[LAK on r2SCAN geometries] amorphous InGaZnO4, O atom (neighbours Ga at 1.82 Å (which has 3 O), Ga at 1.83 Å (4 O), In at 2.17 Å (6 O); 2.75 Å from the defect) at an O vacancy (charge +1; the missing O was bonded to 1 Ga and 3 Zn; nearest metals Ga at 1.6 Å, Zn at 2.0 Å, Zn at 2.7 Å, Zn at 2.8 Å and Ga at 3.6 Å) (remark: a learned potential made the glass; this form is never the stable one in HSE06): l = 0 component of the spin population in the atom's PAW augmentation sphere = 0.004 electrons, l = 1 projected spin population in the atom's PAW augmentation sphere = 0.060 electrons
[rev-vdW-DF2] bare monoclinic ZrO2(-111), ordered monolayer of the phosphonic acid C8H19O3P (R-PO(OH)2 → RPO3H* + H*, R = octyl, H* on a surface anion), 2.25 molecules per nm², 1 per cell (remark: this kind of calculation missed its lab check; such tilts were far too large; protons moved, so the layer isn't quite the equation's product): tail tilt angle θ from the surface normal = 67 deg
[r2SCAN on HSE06 geometries] baddeleyite-type HfO₂, O monovacancy adjacent to an O monovacancy, charge -3, spin 1/2, on the O site with 4 Hf at a mean 2.20 Å and the O site with 4 Hf at a mean 2.20 Å, about Ci symmetry, nucleus: O with 3 Hf at 1.99 to 2.38 Å, 4.67 Å from the atom with the most spin, mean of 2 alike (remark: in a test radical the isotropic part was over 25% off the all-electron value): ¹⁷O Fermi contact term = -4.72 MHz, anisotropic part b of the ¹⁷O hyperfine interaction (A∥ = a_iso + 2b) = -0.48 MHz
[HSE06 on r2SCAN geometries] amorphous 4:2:3 indium-gallium-zinc oxide, Zn atom (bonded to 5 O; to 4 O without the defect; 3.64 Å from the defect) at interstitial H (charge -1; as H on metal; nearest metals In at 1.7 Å, In at 2.1 Å, Zn at 2.9 Å, Ga at 3.0 Å and In at 3.1 Å) (remark: such values missed their lab check; a learned potential made the glass; usually not the lowest form at this charge): C_Q (e²qQ/h) of ⁶⁷Zn = 20.2 MHz
[r2SCAN on r2SCAN+rVV10 geometries] amorphous SiO₂ bearing 4.1 OH groups per square nanometer, Ru atom (in a molecule with no bond to the surface; bonded to 10 C) of intact adsorbed (benzene)(1,3-cyclohexadiene)ruthenium, coverage 0.69 per nm² (remark: one small patch, and a learned potential made the glass; the surface is metastable, as it has a lower form): ground-state Bader charge of Ru = 0.55 e, Bader charge on core-ionised Ru, counting the hole's positive charge = 0.28 e, increase in the adsorbate's Bader electron population with the core hole (an overestimate of the charge transfer) = 0.07
[B3LYP-D4/C-PCM with no outer waters] [Ru(HS)(H₂O)₅]²⁺(aq), octahedral, doublet; ligand, in any protonation state: sulfide: bond length from Ru to HS = 2.251 Å, min. Ru–water bond length = 2.072 Å, d_max(Ru–OH2) = 2.174 Å
[rev-vdW-DF2//PBE0-D3(BJ)] gas-phase reaction Mo(PhMe)2 → Mo(PhMe) + PhMe (remark: not checked against measurements): enthalpy change for the reaction at 298 K = 356.2 kJ mol⁻¹
[rev-vdW-DF2//r2SCAN+rVV10] clean Si(001)-(2×1) apart from the reaction site, reaction SiH2Cl* → SiH2* + Cl* (decomposition of an adsorbed fragment; the group's Cl moves to a surface Si atom that is three or more bonds from its site, and its Si atom bonds to a surface Si atom that is two bonds from its site) at the two atoms of one dimer (Si-SiH2Cl and Si-Cl), 2.36 nm² cell (remark: not checked against measurements): best-site reaction energy to the product, among the sites sampled = -0.73 eV
[rev-vdW-DF2] surface-hydroxylated alpha-Al₂O₃(0001) with bridged OH groups at an areal density of 15.3 nm⁻², ordered monolayer of the aminosilane C22H49NSi (O-H* + R-SiMe2(NMe2) → O-SiMe2R* + HNMe2, R = octadecyl), 2.04 molecules per nm², 2 per cell (remark: not checked against measurements): reaction energy per molecule relative to the uncoated surface and gas-phase molecules (negative = favorable) = -1.54 eV, reaction energy per unit area relative to the uncoated surface and gas-phase molecules (negative = favorable) = -3.1 eV/nm²
[r2SCAN] zinc blende Si₀.₅Ge₀.₅, interstitial C, an ordered alloy, net spin 1 μB at charge +1 and 0 μB at charge 0 (remark: such values missed their lab check): emission linewidth at 0 K for electron capture by the +1 charge state = 0.12 eV
[r2SCAN] amorphous Ga-Zn-O with Ga:Zn = 5:1, O atom (bonded to 3 Ga and 1 Zn; 3.27 Å from the defect) at interstitial H (charge -1; as H on metal; nearest metals Ga at 1.6 Å, Ga at 2.4 Å, Ga at 2.9 Å, Ga at 3.0 Å and Zn at 3.1 Å) (remark: not checked against measurements; a learned potential made the glass; usually not the lowest form at this charge; without the cell's charged background, about 0.2 eV higher per unit of positive charge; with the core hole its sign may differ): O 1s binding energy shift without final-state effects, relative to the O average in the defect-free film = 0.84 eV, ΔEB(O 1s, initial state) with respect to the same site in the defect-free cell = 0.12 eV
[HSE06 ΔSCF on r2SCAN geometries] amorphous 1:1:2 indium-gallium-zinc oxide, hydroxyl's O at interstitial H (charge -1; with two electrons trapped on metals) (remark: a learned potential made the glass; some sites may ionize in a larger cell; some sites aren't minima in HSE06; most sites include a lasting rearrangement of the glass; most sites are probably less stable than at charge +1): 1σ of the O 1s CLS (N = 21 sites) = 0.44 eV
[a collision-limit estimate on ωB97M-V//PBE0-D3(BJ)] gas-phase reaction IrI4 → IrI3 + I (remark: not checked against measurements; unsure, as CCSD(T) disagrees; a ground state's spin is unsure): log10 of an upper bound on the high-pressure rate constant in s⁻¹ at 200 °C = 1.6, log10 of an upper bound on the high-pressure rate constant in s⁻¹ at 300 °C = 4.2, log10 of an upper bound on the high-pressure rate constant in s⁻¹ at 400 °C = 6.1
[r2SCAN] IrAl (Pm-3m), O trapped at a vacancy of Al, O next to 4 Al and 1 Ir, one Ir atom moved from its own site to a site of Al, including the vacancy's formation, O taken from O2 gas, removed Al referred to the pure element (remark: not checked against measurements; the real crystal is probably full of vacancies, unlike this ideal one): dissolution energy neglecting zero-point vibrations = 1.96 eV, zero-point-corrected energy of solution ΔE_sol = 1.98 eV
[harmonic transition-state theory on optB88-vdW//rev-vdW-DF2] loss of one F atom from adsorbed BHF to the Ir(111) surface, leaving BH* and F* (remark: the same calculation in rev-vdW-DF2 missed its lab check on barriers; only an estimate, as no saddle converged): log10 of the forward rate constant in s⁻¹ at 200 °C = 2.2, log10 of the forward rate constant in s⁻¹ at 300 °C = 3.9, log10 of the forward rate constant in s⁻¹ at 400 °C = 5.1, log10 of the site-normalized backward rate constant in s⁻¹ at unit coverages, 300 °C = 9.3
[HSE06 on r2SCAN geometries] amorphous 3:1:1 indium-gallium-zinc oxide, hydroxyl's H at an O vacancy holding two H (charge +2) (remark: such values missed their lab check, which had only other elements; a learned potential made the glass): average absolute value of C_Q(²H) across 4 sites = 0.239 MHz, ²H quadrupole coupling e²qQ/h (C_Q), smallest magnitude among 4 sites = 0.205 MHz, maximum magnitude of the ²H quadrupolar coupling constant C_Q over 4 sites = 0.278 MHz, 1σ spread in the magnitude of C_Q(²H) across 4 sites = 0.036 MHz